Simulation summary

## amorphous SiO2 (4.1 OH/nm²), etch step (*O)2Si(OH)2 + HF(g) + NH3(g) → (*O)2SiF(OH) + H2O(g) + NH3(g) (HF replacing OH, with NH3 as the proton's relay), at a site where one Si atom starts bonded to O at 1.60, O at 1.63, O at 1.64, O at 1.64 Å, 1.45 nm² cell
ωB97M-V//r2SCAN+rVV10 with a CCSD(T) cluster correction results
remark: not checked against measurements; one patch of a glass that a learned potential made; one site of one small amorphous model; the surface is metastable, as it has a lower form
reaction energy at infinite separation of both reactants and products: -0.24 eV
final-state energy before desorption, relative to the separated reactants: -1.08 eV
E_des of both gaseous products: 0.84 eV